formula & space group & system & functional & remark & dislocation binding energy for a Fermi level 0.49 eV above the valence band maximum, positive if attractive [eV] & dislocation binding energy for a Fermi level 2.91 eV above the valence band maximum, positive if attractive [eV] \\
\hline
SiC & P6$_3$mc & Mg substituting for Si at the C-core basal-plane 90° Shockley partial, 4H polytype, Burgers vector 1/3⟨1-100⟩, line along ⟨11-20⟩, glide plane (0001), core structure: glide set, with the double-period reconstruction, one defect per 12.3 Å of line & HSE06 on r²SCAN geometries & the same calculation in r2SCAN missed its lab check in Si & 2.02 & 0.98 \\